Calculations on GaRh4Ge3 in R3 with r²SCAN yield a volumetric mass density of 10.15 g/cm3, an energy above the convex hull of competing phases of 57 meV per atom, an atomization energy per atom of 5.07 eV atom⁻¹ and a total DOS at the Fermi energy of 0.61 per eV per atom. With r²SCAN, we obtain for SrAgGe in P-6m2 a volumetric mass density of 5.97 g/cm3, an energy above the convex hull of competing phases of 31 meV per atom, an atomization energy per atom of 3.32 eV atom⁻¹ and a total DOS at the Fermi energy of 0.36 per eV per atom. Calculations on tungsten digermanide (WGe2) in I4/mmm with r²SCAN yield a volumetric mass density of 12.10 g/cm3, an energy above the convex hull of competing phases of 129 meV per atom, an atomization energy per atom of 5.11 eV atom⁻¹ and a total DOS at the Fermi energy of 0.20 per eV per atom. As measured, it has a density of 12.1 g/cm³ (MoSi2 type, X-ray density, Ge-rich limit of homogeneity range, X-ray powder diffraction). With r²SCAN, we obtain for LaCa2GeN in P4/mmm a volumetric mass density of 4.39 g/cm3, an energy above the convex hull of competing phases of -26 meV per atom, an atomization energy per atom of 4.43 eV atom⁻¹ and a total DOS at the Fermi energy of 0.02 per eV per atom. With r²SCAN, we obtain for AlPdPr in P-62m a volumetric mass density of 7.06 g/cm3, an energy above the convex hull of competing phases of 8 meV per atom and a total DOS at the Fermi energy of 0.59 per eV per atom. With r²SCAN+rVV10, we obtain for Hf3Rb4S14 in C2/c a volumetric mass density of 4.02 g/cm3, an energy above the convex hull of competing phases of -11 meV per atom and an atomization energy per atom of 4.46 eV atom⁻¹. Calculations on Sc4SiSe3 in I4/mmm with r²SCAN yield a volumetric mass density of 4.52 g/cm3, an energy above the convex hull of competing phases of 2 meV per atom, an atomization energy per atom of 5.16 eV atom⁻¹ and a total DOS at the Fermi energy of 0.41 per eV per atom. With r²SCAN, we obtain for Nb5B6 in Cmmm a volumetric mass density of 7.39 g/cm3, an energy above the convex hull of competing phases of -1 meV per atom, an atomization energy per atom of 7.12 eV atom⁻¹ and a total DOS at the Fermi energy of 0.27 per eV per atom. With r²SCAN, we obtain for ordered ScSe0.8S0.2 in R-3m a volumetric mass density of 4.80 g/cm3, an energy above the convex hull of competing phases of 45 meV per atom, an atomization energy per atom of 5.18 eV atom⁻¹ and a total DOS at the Fermi energy of 0.63 per eV per atom. Calculations on ordered MoSe0.5S1.5 in P21/m with r²SCAN+rVV10 yield a volumetric mass density of 5.41 g/cm3, an energy above the convex hull of competing phases of 3 meV per atom and an atomization energy per atom of 4.92 eV atom⁻¹. With r²SCAN, we obtain for Ti2Na2As2O in I4/mmm a volumetric mass density of 4.06 g/cm3, an energy above the convex hull of competing phases of -37 meV per atom and an atomization energy per atom of 4.31 eV atom⁻¹. Calculations on SnSbTe3 in P21/m with vdW-DF-cx yield a volumetric mass density of 6.55 g/cm3, an energy above the convex hull of competing phases of 21 meV per atom and a total DOS at the Fermi energy of 0.49 per eV per atom. With r²SCAN, we obtain for Bi2GeO5 in Cmc21 a volumetric mass density of 8.09 g/cm3, an energy above the convex hull of competing phases of 9 meV per atom and an atomization energy per atom of 4.36 eV atom⁻¹. Calculations on Li2SrGeTe4 in I-42m with r²SCAN yield a volumetric mass density of 4.61 g/cm3, an energy above the convex hull of competing phases of 4 meV per atom and an atomization energy per atom of 3.22 eV atom⁻¹. With r²SCAN, we obtain for Al3Cu13 in Amm2 a volumetric mass density of 7.87 g/cm3, an energy above the convex hull of competing phases of 29 meV per atom, an atomization energy per atom of 3.96 eV atom⁻¹ and a total DOS at the Fermi energy of 0.30 per eV per atom. Calculations on Fe4NaSb12 in Im-3 with r²SCAN yield a volumetric mass density of 7.23 g/cm3, an energy above the convex hull of competing phases of 37 meV per atom, an atomization energy per atom of 2.97 eV atom⁻¹ and a total DOS at the Fermi energy of 0.35 per eV per atom. Calculations on SrPtCd4 in P-6m2 with r²SCAN yield a volumetric mass density of 8.71 g/cm3, an energy above the convex hull of competing phases of 53 meV per atom, an atomization energy per atom of 2.34 eV atom⁻¹ and a total DOS at the Fermi energy of 0.49 per eV per atom. With r²SCAN+U, we obtain for Ti3MnSr4O12 in R-3m a volumetric mass density of 5.26 g/cm3 and an energy above the convex hull of competing phases of 0 meV per atom. With r²SCAN+rVV10, we obtain for SbAsTe3 in C2/m a volumetric mass density of 6.12 g/cm3, an energy above the convex hull of competing phases of 16 meV per atom and an atomization energy per atom of 2.73 eV atom⁻¹. Calculations on PtMgLiGe in F-43m with GGA-PBEsol yield a volumetric mass density of 8.39 g/cm3, an energy above the convex hull of competing phases of -15 meV per atom and a total DOS at the Fermi energy of 0.30 per eV per atom. Calculations on SnPt2Y in P63/mmc with r²SCAN yield a volumetric mass density of 12.30 g/cm3, an energy above the convex hull of competing phases of -32 meV per atom, an atomization energy per atom of 5.77 eV atom⁻¹ and a total DOS at the Fermi energy of 0.44 per eV per atom. Calculations on AgZn2AlSe4 in I-4 with r²SCAN+rVV10 yield a volumetric mass density of 5.17 g/cm3, an energy above the convex hull of competing phases of 20 meV per atom and an atomization energy per atom of 3.38 eV atom⁻¹. With r²SCAN+rVV10, we obtain for ZnCu2SiSe2S2 in C2 a volumetric mass density of 4.78 g/cm3 and an energy above the convex hull of competing phases of 8 meV per atom. Calculations on CaGdPd2As2 in P63/mmc with r²SCAN yield a volumetric mass density of 7.40 g/cm3, an energy above the convex hull of competing phases of -10 meV per atom, an atomization energy per atom of 4.52 eV atom⁻¹ and a total DOS at the Fermi energy of 0.32 per eV per atom.